DFT results

## F-43m phase of AlAs with C-for-Al substitution at 6.25% of the Al positions (doping level 1.4×10²¹ cm⁻³), periodic charge-neutral doping, pristine r2SCAN lattice constants, SOC not included
LAK on r²SCAN geometries results
remark: not checked against measurements
calculated centre of gravity of the minority-spin impurity band in the band gap above the top of the valence band: 1.72 eV
calculated bottom of the in-gap minority-spin impurity band, measured from the valence band maximum: 1.43 eV
calculated top of the spin-down (minority) in-gap impurity band, referenced to the valence band top: 1.83 eV
electron filling of the in-gap impurity band (minority spin): 4 %
C-projected weight of the in-gap impurity band (minority spin): 23 %
weight of the minority-spin in-gap impurity band on the neighbors of C: 41 %

## amorphous In-Ga-Zn-O (In:Ga:Zn = 3:1:1), In atom (bonded to 5 O and 1 H; to 6 O without the defect; 2.33 Å from the defect) at an O vacancy holding one H (charge +1; as H on metal; the missing O was bonded to 4 In; nearest metals In at 2.1 Å, In at 2.3 Å, In at 2.3 Å, In at 2.5 Å and In at 3.1 Å)
r2SCAN results
remark: not checked against measurements; a learned potential made the glass; without the cell's charged background, about 0.2 eV higher per unit of positive charge; with the core hole its sign may differ
In 1s XPS binding energy shift (initial-state approximation) referenced to the mean of all In sites in the defect-free film: 0.18 eV
initial-state In 1s core-level shift (CLS) from the same atom's binding energy in the pristine structure: 0.06 eV

## hydrogen diffusing along a symmetric Σ3 (112)[1-10] tilt boundary in FCC iridium
r2SCAN results
remark: this method missed its lab check
Q along [1-10] (formation + migration): 0.16 eV
Q along [11-1] (formation + migration): 0.78 eV
minimum activation energy over directions, referenced to bulk diffusion: -0.14 eV
activation energy in the easiest direction minus the bulk value, plus the segregation energy: -0.85 eV

## amorphous In-Ga-Zn-O (In:Ga:Zn = 1:2:1), Ga atom (bonded to 4 O; 3.30 Å from the defect) at an O vacancy holding one H (charge -1; as H on metal; the missing O was bonded to 1 In, 1 Ga and 1 Zn; nearest metals In at 1.6 Å, Zn at 1.9 Å, Ga at 2.1 Å, Ga at 3.1 Å and Ga at 3.3 Å)
r2SCAN results
remark: not checked against measurements; a learned potential made the glass; it may ionize in a larger cell; metals trap two of the electrons, and in HSE06 such forms are almost never as stable as charge +1; includes a lasting rearrangement of the glass; without the cell's charged background, about 0.2 eV higher per unit of positive charge; with the core hole its sign may differ
Ga 1s XPS binding energy shift (initial-state approximation) referenced to the mean of all Ga sites in the defect-free film: -0.05 eV
initial-state Ga 1s core-level shift (CLS) from the same atom's binding energy in the pristine structure: -0.05 eV

## amorphous In-Ga-Zn-O (In:Ga:Zn = 5:1:3), O atom (of a hydroxyl; neighbours Zn at 2.09 Å (which has 5 O), In at 2.13 Å (5 O), In at 2.49 Å (5 O); H at 1.002 Å; 1.0 Å from the defect) at interstitial H (charge -1; as a hydroxyl; nearest metals Zn at 2.3 Å, Zn at 2.4 Å, In at 2.5 Å, Zn at 2.7 Å and Ga at 2.8 Å)
HSE06 on r²SCAN geometries results
remark: such values missed their lab check; a learned potential made the glass; the structure isn't a minimum in HSE06; it may ionize in a larger cell; metals trap two of the electrons, and in HSE06 such forms are almost never as stable as charge +1; includes a lasting rearrangement of the glass; the sign means little, as η is near 1
¹⁷O quadrupole coupling constant (C_Q): 3.97 MHz
ηQ: 0.87

## 4H-SiC(000-1), with one H on each top C atom, etch step (*Si)3CH + NF2(g) → (*Si)3C• + NHF2(g) (NF2• taking H), 0.98 nm² cell
rev-vdW-DF2//r²SCAN+rVV10 results
remark: not checked against measurements; on the hexagonally stacked one of this polytype's two terraces
energy of adsorption before reaction (negative = favourable): -0.17 eV
energy of the separated products relative to the separated reactants: 1.08 eV

## the reaction Mo((CH3)3CN)2(N(CH3)2)2* → Mo((CH3)3CN)2(CH3NCH2)(N(CH3)2)* + H* on Mo(110) precovered with 5.7 CH3 per nm², 1.75 nm² cell
rev-vdW-DF2 results
remark: this method missed its lab check on clean surfaces' barriers; getting through the layer probably has a higher barrier
reaction barrier measured from the adsorbed reactant: 0.94 eV
transition-state energy relative to the gas-phase reactant: 0.11 eV

## indium gallium zinc oxide (P2/m, no. 10), N_i center, Ga and Zn ordered in rows, charge 0, spin 1/2, about Cs symmetry, nucleus: In with 5 O at 2.16 to 2.19 Å and 1 N at 2.18 Å, 2.18 Å from the atom with the most spin
HSE06 results
e²Qq/h of ¹¹⁵In: 125 MHz
quadrupolar asymmetry parameter ηQ: 0.50
Voronoi atomic spin population ρ: -0.003 electrons
s-projected spin magnetization within the atom's PAW sphere: -0.005 electrons
integrated p spin density inside the atomic PAW sphere: -0.005 electrons
d contribution to the site's PAW-sphere spin magnetisation: 0.002 electrons

## trimolybdenum silicide (Pm-3n, no. 223), B_i center, another low-energy site, B with 5 Mo and 2 Si neighbors, 1.51 Å from the nearest ideal Mo lattice position
r2SCAN results
remark: rough, from a coarse k-mesh
relaxation volume: 10.2 Å^3

## shorted capacitor of wurtzite Al0.67Sc0.33N (0001) on Pt(111) and under Ti(0001), 8 cation planes thick, ordered alloy with zigzag chains of the rarer cation, fcc Pt and hcp Ti strained to fit the film, single domain, polarized away from the top interface
r²SCAN+rVV10 results
remark: the same calculation in HSE06 missed its lab check; an electrode reconstructed; an interface reacted
φBn at the interface where P points from the electrode into the film: 1.09 eV
electron Schottky barrier height with polarization pointing toward the interface: 2.28 eV
Schottky barrier for holes ΦBp (P away from the contact): 2.40 eV
p-type SBH (polarization into the interface): 1.21 eV

## La2O3 in the amorphous state, reaction La-O + HBr → La-Br + H-O of one molecule with one La-O bond, one representative bond of length 2.46 Å between the attacked La (bound to 7 O) and the departing O (bound to 4 La, at 104°, 106° and 135° to the bond)
r²SCAN+rVV10 results
remark: this method missed its lab check on reaction energies; a learned potential made the glass; other bonds change too; the search is unsure in glasses with a metal; the molecule falls apart with no barrier; the attacked bond doesn't fully break; includes a lasting rearrangement of the glass
Gibbs free energy of reaction at 25 °C with each gas at 1 bar: -0.63 eV
Gibbs free energy of reaction at 400 °C with each gas at 1 bar: -0.05 eV
Gibbs free energy of reaction at 900 °C with each gas at 1 bar: 0.69 eV

## polar-oriented GaN with SiO2 overlayers, Ga atom (bonded to 2 N at 1.89 to 1.95 Å and 2 O at 1.96 to 2.00 Å; 2.0 Å from the defect's centre; 0.8 Å into the GaN from the interface at the Ga face (0001) of GaN) at an N vacancy (charge +1; 1.3 Å into the GaN from the interface at the Ga face (0001) of GaN) in a stack
r²SCAN ΔSCF on HSE06 geometries results
remark: atoms' shifts narrowly missed their lab check; one small model of the interface; atoms move off their sites
Ga 2p core-level shift (CLS) from the mean binding energy inside the GaN in the absence of the defect: 1.41 eV

## trisilicon tetranitride (P31c, no. 159), α-Si3N4-type structure, pulled along [2-1-10], all other stress components zero
RPBE results
remark: the same calculation in r2SCAN missed its lab check
tensile σ_ideal (first true-stress peak): 45.0 GPa

## adsorbate-free Rh(111), surface Rh atom (bonded to 9 Rh, and to Cl and Ga of the adsorbate; 0.1 Å above the adsorbate-free surface's top heavy atom) beside reacted GaCl3 (split into ClGa (on Rh) and 2 × Cl (on Rh)), 1.01 nm⁻² coverage
PBEsol ΔSCF on r²SCAN+rVV10 geometries results
remark: its lab check passed, but had no case like this; other products may be lower
Rh 3d5/2 core-level binding energy (CLBE, Fermi-level reference, aligned to one measured peak): 306.87 eV
rhodium 3d5/2 core-electron binding energy shift (ΔCEBE) from the same level in the substrate: -0.35 eV

## ZnO in the flat-layer P6_3/mmc-type hexagonal structure (planarity imposed), with Na on 25% and Al on 25% of cation sites, zero stress, one Zn24Na12Al12O48 special quasirandom structure (SQS)
r2SCAN results
remark: not checked against measurements
energy referenced to the wurtzite polymorph: 55.1 meV per formula unit

## indium gallium oxide (amorphous, 1 In per 2 Ga), O atom (bonded to 2 In and 2 Ga; 3.69 Å from the defect) at an O vacancy (charge +2; the missing O was bonded to 1 In and 2 Ga; nearest metals Ga at 2.1 Å, In at 2.1 Å, Ga at 2.2 Å, Ga at 2.6 Å and Ga at 3.4 Å)
HSE06 on r²SCAN geometries results
remark: such values missed their lab check; a learned potential made the glass; the sign means little, as η is near 1
¹⁷O quadrupole coupling constant (C_Q): -1.57 MHz